Calculated properties

Task: estimate the HSE06@PBE result for a 2D slab of Bi$_{3}$SbSe$_{6}$.
Answer: theoretical E$_{g}$ 1.2 eV

Task: estimate the DFT-PBEsol result for a 2D slab of WSSe (biaxial in-plane strain ε = -1.2%).
Answer: theoretical E$_{g}$ 1.8 eV